First-principles data

W2TiMoS8 (P3m1), (0001) in-plane biaxial strain of -0.8% by r2SCAN+rVV10 => computed energy gap 0.00 eV
Ba2TiPbO6 (P4/mmm) by MS2 => computed energy gap 0.28 eV
CH4N2O (P21212), at 1 gigapascals by RS-DDH => computed energy gap 8.97 eV
C6H5NO3 (P21/m), at 1 GPa by CAM-B3LYP => computed energy gap 6.72 eV
La3Ni2C6 (I4/mmm) by HSE06 => computed energy gap 0.00 eV
Ga2TeS (P-6m2), P3m1 atomic arrangement with 0% mixed pairs by HSE06+D3 (remark: doubtful: a label or description may not fit the structure that was computed) => computed energy gap 1.25 eV
Eu4La4Sb3As (Amm2) by r²SCAN => computed energy gap 0.00 eV
SrCoNi4 (P-6m2) by PBEsol => computed energy gap 0.00 eV
YRu2Cd3 (P6/mmm), at 20 gigapascals by HSE06 => computed energy gap 0.00 eV
In3Te (Imm2) by r2SCAN+SOC => computed energy gap 0.00 eV
SiO2 (P212121) by HSE06 => computed energy gap 7.53 eV; vs observed: SiO2 (amorphous): band gap = 9.1 eV
Zr4SnC2Sb (P-6m2), at 9 gigapascals by PBEsol => computed energy gap 0.00 eV